Task: estimate the RPBE result for Al occupying Ru sites at a symmetric tilt boundary in CsCl-type RuAl (Σ = 5, boundary plane (310), tilt axis [001]) (1.18 solute atoms/nm²) (remark: not checked against measurements).
Answer: segregation energy from the same sort of site in bulk RuAl (negative if bound) (most stable site) -1.11 eV